{"compound": "bare HfO₂(1̄11) in the monoclinic phase", "system": "reaction TiCl4 → TiCl3* + Cl* (dissociative adsorption), 1.31 nm² cell", "method": "rev-vdW-DF2//r²SCAN+rVV10", "remark": "r2SCAN+rVV10 missed its lab check on barriers", "activation barrier (from the adsorbed state) [eV]": 0.39, "transition-state energy (relative to the separated reactants) [eV]": -2.28, "reverse barrier [eV]": 0.27}
{"compound": "amorphous InGaZnO_x (In/Ga/Zn molar ratio 10/1/1)", "system": "O atom (bonded to 2 In and 1 Ga; 2.89 Å from the defect) at an O vacancy with one H 2.6 Å away (charge -1; as H on metal; the missing O was bonded to 3 In; the metals nearest to the vacant site are In at 1.9 Å, In at 2.2 Å, In at 2.3 Å, In at 2.9 Å and Zn at 3.2 Å)", "method": "HSE06 on r²SCAN geometries", "remark": "such values missed their lab check; a learned potential made the glass; it may ionize in a larger cell; metals trap two of the electrons, and in HSE06 such forms are almost never as stable as charge +1", "quadrupole coupling C_Q of ¹⁷O [MHz]": 3.93}